nitrogen on the oxygen site near the interface of a-Al2O3 on a-InGaZnO4, in the amorphous InGaZnO4, 0.6 Å away from interface 2 | TASK (remark: one site in one model; one charge is only metastable; the glass itself may hold the carrier; includes a wider rearrangement of the stack; an unsure charge correction; the same calculation in HSE06 missed its lab check) | transition level above valence band of amorphous InGaZnO4 (+2/+1) -0.70 eV
bond scission step SiH2I2* → SiH2I* + I* on the Ni/Si-terminated (111) facet of NiSi at an initial coverage of 6.9 Cl* per nm², slab cell with a surface area of 1.16 nm² | harmonic transition-state theory on rev-vdW-DF2 (remark: this method missed its lab check on clean surfaces' barriers; it may split as it lands; the barrier may be too low, as DFT didn't follow the whole path) | log10 of the forward rate constant in s⁻¹ (200 °C) -0.8 | log10 of the forward rate constant in s⁻¹ (300 °C) 1.5 | log10 of the forward rate constant in s⁻¹ (400 °C) 3.2
2H-MoTe2 [P6_3/mmc], K_{i} center | HSE06 | distance from the K atom to its nearest neighbour, Te (charge +1) 2.97 Å | distance from the K atom to its nearest neighbour, Te (charge 0) 2.97 Å
amorphous InGaZnO4 with a surface OH density of 6.9 nm⁻², band of the bend of OH bonded to two Zn (mixed with the bend of OH bonded to Ga and In; the lower in wavenumber of 2 such; one mode per cell) at the reacting site after the step O-SiH2(NEt2)* + H2O → O-SiH2(OH)* + HNEt2 (earlier: SiH2(NEt2)2 binds at O-H and loses NEt2 as HNEt2), 1.2 nm² per periodic cell | r2SCAN+rVV10 (remark: one small patch, and a learned potential made the glass; the product may have lower forms) | share of the named motion in the band 71 %
2H-MoTe2 (P63/mmc) with Sb on 2.08% of the Te sites (5.4×10²⁰ cm⁻³), bulk layered crystal, periodic array of neutral dopants, at the undoped r2SCAN+rVV10 lattice, no spin-orbit coupling | r2SCAN on r2SCAN+rVV10 geometries (remark: not checked against measurements) | shift of the valence band edge on doping (aligned at the host's cores) 0.074 eV | spectral weight kept by the valence band edge 89 % | share of the valence band edge on Sb 5.3 % | shift of the conduction band edge on doping (aligned at the host's cores) 0.022 eV | spectral weight kept by the conduction band edge 99 % | share of the conduction band edge on Sb 0.4 %
reaction Ru(hfac)2(CO)2(g) + 17 H2(g) → Ru(s) + 6 CO(g) + 6 CH4(g) + 12 HF(g), hfac: hexafluoroacetylacetonate | optB88-vdW//rev-vdW-DF2 (remark: this method missed its lab check, putting depositions too far uphill) | electronic reaction energy -6.39 eV | reaction free energy with each gas at 1 bar (200 °C) -10.85 eV | reaction free energy with each gas at 1 bar (300 °C) -12.15 eV | reaction free energy with each gas at 1 bar (400 °C) -13.40 eV
(111)-oriented CoSi2 with a bare surface ending in the atomic planes Si, Co, Si, surface Si atom (bonded to 3 Co and 3 Si, and to Br of the adsorbate; 0.1 Å below the adsorbate-free surface's top heavy atom; one of 2 alike) beside reacted SiBr4 (split into Br2Si (on Co and Si) and 2 × Br (on Co and Si)), coverage 0.91 × 10¹⁴ cm⁻² | PBEsol ΔSCF on r2SCAN+rVV10 geometries (remark: its lab check passed, but had no case like this; other products may be lower) | core-level Si 2p3/2 binding energy (from the Fermi level, calibrated to one measured line) 99.57 eV | core-level Si 2p3/2 binding-energy shift (relative to the substrate's own line) -0.01 eV
cubic Y2O3 [Ia-3], Cl on O's site, charge 0, spin 1/2, about C1 symmetry | r2SCAN on HSE06 geometries | net spin on all the Cl atoms 0.01 electrons | net spin on all the O atoms 0.34 electrons | net spin on all the Y atoms 0.65 electrons
In-Ga-Zn oxide (amorphous, 4:1:1 metal atomic ratio), In atom (neighbours O at 2.08, 2.11, 2.11 and 2.24 Å; nearest metal Ga at 2.66 Å; 3.11 Å from the defect) at an O vacancy holding one H (charge 0; as H on metal; the missing O was bonded to 3 In; nearest metals In at 1.9 Å, In at 2.3 Å, In at 2.8 Å, In at 3.1 Å and Ga at 3.1 Å) | r2SCAN (remark: not checked against measurements; a learned potential made the glass; the structure isn't a minimum in HSE06; this method's Ga and In couplings were 30 to 70% too small in two measured radicals; the isotropic part lacks core polarization; this form is never the stable one in HSE06) | isotropic ¹¹⁵In hyperfine coupling 2035 MHz | principal ¹¹⁵In hyperfine value (smallest in size) 1973 MHz | principal ¹¹⁵In hyperfine value (middle in size) 1975 MHz | principal ¹¹⁵In hyperfine value (largest in size) 2158 MHz
luzonite Ga3AlAs4 [P-43m], Pt on Ga's site, an ordered alloy | DD-RSH-CAM (remark: spin-orbit coupling matters here, and is left out; less sure for a partly filled d or f shell) | transition level above valence band (+1/0) 0.33 eV | transition level below conduction band (+1/0) 1.56 eV | transition level above valence band (0/-1) 0.83 eV | transition level below conduction band (0/-1) 1.06 eV | transition level above valence band (-1/-2) 1.35 eV | transition level below conduction band (-1/-2) 0.54 eV
In-Ga-Zn oxide (amorphous, 3:2:1 metal atomic ratio), O atom (neighbours Ga at 1.84 Å (which has 4 O), Ga at 1.88 Å (4 O), Zn at 2.00 Å (5 O)), melt-quench model no. 8, without defects | LAK ΔSCF on r2SCAN geometries (remark: not checked against measurements; a learned potential made the glass) | core-level O 1s binding-energy shift (relative to its element's mean in the defect-free film) 0.28 eV
NiSi2(s) formation via Ni(CH2CHCH2)2(g) + 4 SiH2I2(g) → NiSi2(s) + 2 SiI4(g) + 2 CH3CHCH2(g) + 3 H2(g) | CCSD(T) with measured sublimation enthalpies and rev-vdW-DF2's formation energy of the solid | reaction enthalpy at 298 K -2.96 eV
O diffusion along the coincidence interface of Ir(111) with β-Si3N4(0001), matched at 25:3 surface cells, rotated by 30°, Si3N4 strained by 3.2% and 3.2% | PBEsol (remark: the same calculation in r2SCAN missed its lab check; an idealized interface) | energy of the substitutional O above the most stable state of O there 0.00 eV
reaction Rh(acac)(cod)* → Rh(acac)* + cod* on Rh(111) precovered with 5.1 O per nm², 1.57 nm² cell, acac: acetylacetonate, cod: 1,5-cyclooctadiene | RPBE//rev-vdW-DF2 (remark: the barrier may be far too high, as the path may not begin at the reactant's lowest pose; only an estimate, as no saddle converged; the reactant is unbound in this method, so this means little) | activation barrier from the adsorbed reactant 2.10 eV
non-crystalline In-Zn oxide of metal composition In:Zn = 1:1, Zn atom (bonded to 3 O; to 4 O without the defect; 1.70 Å from the defect) at an O vacancy (charge 0; the missing O was bonded to 2 In and 2 Zn; nearest metals Zn at 1.7 Å, In at 1.8 Å, In at 2.1 Å, Zn at 2.3 Å and Zn at 3.0 Å) | HSE06 on r2SCAN geometries (remark: such values missed their lab check; a learned potential made the glass; the sign means little, as η is near 1) | quadrupole coupling C_Q of ⁶⁷Zn -18.2 MHz
3-atom Ta cluster on β-Si3N4(10-10) with 4.5 NH2 and 4.5 NH per nm², unreacted with the surface | PBEsol (remark: the same calculation in r2SCAN+rVV10 missed its lab check; may include a change of the surface itself; rests on an intact structure that is metastable against reacting with the surface; the flat form isn't level) | energy of the heaped or upright form less the flat-lying form 1.13 eV
rutile TiO2 with 1 Sc for Ti and 1 P for Ti in 16 formula units, lowest arrangement found, stress-free, space group Cm, the ideal rutile cell's axes a ≤ b | PBEsol (remark: the same calculation in PBEsol on the r2SCAN+rVV10 structure missed its lab check) | optical permittivity along a 6.83 | optical permittivity along b 6.83 | optical permittivity along c 8.19
rutile GeO2 [P42/mnm], Cr on Ge's site, charge +1, spin 1/2, about D2h symmetry | r2SCAN on HSE06 geometries | net spin on all the Cr atoms 1.25 electrons | net spin on all the Ge atoms 0.04 electrons | net spin on all the O atoms -0.30 electrons
reaction SiCl4* → SiCl3* + Cl* on Ni-terminated δ-Ni2Si(100) (axes b < a < c) precovered with 5.7 Cl per nm², slab cell with a surface area of 1.05 nm² | optB88-vdW//rev-vdW-DF2 (remark: the same calculation in rev-vdW-DF2 missed its lab check on clean surfaces' barriers; any barrier to entering the layer is left out; DFT didn't follow the whole path) | energy of the transition state relative to the gas-phase reactant -0.05 eV
non-crystalline In-Zn oxide of metal composition In:Zn = 5:1, O atom (bonded to 3 In; 3.69 Å from the defect) at an O vacancy with one H 2.1 Å away (charge -1; as H on metal; the missing O was bonded to 3 In; the metals nearest to the vacant site are In at 1.7 Å, In at 1.8 Å, In at 2.2 Å, In at 3.6 Å and In at 3.9 Å) | r2SCAN (remark: such values missed their lab check; a learned potential made the glass; the structure isn't a minimum in HSE06; metals trap two of the electrons, and in HSE06 such forms are almost never as stable as charge +1) | quadrupole coupling C_Q of ¹⁷O 5.63 MHz | field-gradient asymmetry η 0.49
bare (0001) surface of hexagonal La2O3, etch step F2(g) → F (on 2 La and 1 O) + F (on 3 La), with the surface's La-O formed (F2 breaking its F-F bond), A_cell = 1.20 nm² | HSE06-D3(BJ)//r2SCAN+rVV10 (remark: not checked against measurements) | reaction energy (from the separated reactants to the product) -2.95 eV
Ti at the coincidence interface of Ir(111) with bcc Ta(110), one solute atom per 0.77 nm², matched at 6:5 surface cells, rotated by 19.5°, Ta strained by 0.8% and -1.3% | RPBE (remark: the same calculation in r2SCAN missed its lab check; an idealized interface, with no sites tried inside the Ta; the conductor would break within itself first) | Rice-Wang change in the work of separation per solute atom (negative if embrittling) (solute on the Ir fracture surface) -0.48 eV
elementary step CH3CH2CHC* → CH3CHCHC* + H* on the Al/Cu-terminated θ-CuAl2(101) surface | harmonic transition-state theory on optB88-vdW//rev-vdW-DF2 (remark: the same calculation in rev-vdW-DF2 missed its lab check on barriers) | log10 of the forward rate constant in s⁻¹ (200 °C) 2.3 | log10 of the forward rate constant in s⁻¹ (300 °C) 4.2 | log10 of the forward rate constant in s⁻¹ (400 °C) 5.5 | log10 of the backward rate constant in s⁻¹ (300 °C, per site at unit coverages) 6.6
adsorbate-free bixbyite-structure In2O3(111), band of the Mo-Cl stretch of Cl bonded to Mo (one mode per cell) at the reacting site after the step MoO2Cl2 → MoO2Cl* + Cl*, 1.8 nm² per periodic cell | r2SCAN+rVV10 (remark: other bonds also changed, which the equation doesn't show; the product may have lower forms) | mean length of the stretching bonds 2.248 Å
step in which adsorbed CHC(O)CC(O)O and adsorbed O react to give adsorbed CC(O)CC(O)O and adsorbed OH on Ir(100) | harmonic transition-state theory on rev-vdW-DF2 (remark: this method missed its lab check on barriers) | log10 of the backward rate constant in s⁻¹ (300 °C, per site at unit coverages) 9.7
clean (-111)-oriented monoclinic ZrO2 surface, I atom (bonded to Hf, and to 2 Zr of the surface) of intact adsorbed HfI4, coverage 0.75 × 10¹⁴ cm⁻² | r2SCAN+rVV10 | bond length I-Hf 3.01 Å | shortest bond length I-Zr (to the surface) 3.24 Å | longest bond length I-Zr (to the surface) 3.35 Å | height above the adsorbate-free surface's top heavy atom 1.6 Å
aqueous Y-O scission with HCl as the etching species (YF2(H2O)-OY(OH)2(H2O) cluster for Y2O3), 3 additional H2O treated explicitly, pre-associated etchant at 1 mol dm⁻³, initial addition of the new group to the metal as an alternative to the lowest route found | ωB97M-V/SMD//B3LYP-D4 (remark: this method missed its lab check; the metal has fewer neighbors than in many solids, so may react far more easily than its film; the metal may hold too few waters; ωB97M-V's barriers on metals are below measured ones; forms with a further bridge, which can be much lower, were left out) | Gibbs energy barrier at 25 °C (largest rise from the reactants or any minimum reached first) 59.9 kJ/mol
reaction H2O* + Cl* → HCl* + OH* on Al/Cu-terminated η2-CuAl(001) (axes b < c < a) | harmonic transition-state theory on r2SCAN+rVV10//rev-vdW-DF2 (remark: the same calculation in rev-vdW-DF2 missed its lab check on barriers) | log10 of the backward rate constant in s⁻¹ (300 °C, per site at unit coverages) 12.4
SiI2(OCH3)2 + HI → SiI3OCH3 + CH3OH (gas-phase protonolysis) | transition-state theory with Eckart tunneling on ωB97M-V//ωB97X-D3(BJ) (remark: this method missed its lab check on rates) | log10 of the rate constant in cm³ molecule⁻¹ s⁻¹ (100 °C, high-pressure limit) -26.8 | log10 of the rate constant in cm³ molecule⁻¹ s⁻¹ (200 °C, high-pressure limit) -24.1 | log10 of the rate constant in cm³ molecule⁻¹ s⁻¹ (300 °C, high-pressure limit) -22.4 | log10 of the rate constant in cm³ molecule⁻¹ s⁻¹ (400 °C, high-pressure limit) -21.1
CH3CCH2(ads) on NiAl(100) with Al termination | rev-vdW-DF2 | net Bader charge on the adsorbate -2.11 e | work function change on adsorption (one adsorbate per 1.0 nm²) -0.17 eV | highest harmonic wavenumber of the adsorbate 2955 cm-1
interstitial O near the SiO2/Si(001) interface, 7.0 Å into the Si from interface 1, bonded to 2 Si at charge 0, Fermi level at the VBM of Si, against O2 molecules | HSE06 (remark: one site in one model; not checked against measurements) | formation energy (charge 0) -2.70 eV
rutile MgF2, Pt_{Mg} center | HSE06 (remark: this charge state isn't settled) | distance from the Pt atom to its nearest neighbour, F (charge -1) 2.13 Å | displacement of the Pt atom from the lattice site (charge -1) 0.00 Å | distance from the Pt atom to its nearest neighbour, F (charge -2) 1.97 Å | displacement of the Pt atom from the lattice site (charge -2) 1.16 Å | distance from the Pt atom to its nearest neighbour, F (charge -4) 2.56 Å | displacement of the Pt atom from the lattice site (charge -4) 1.71 Å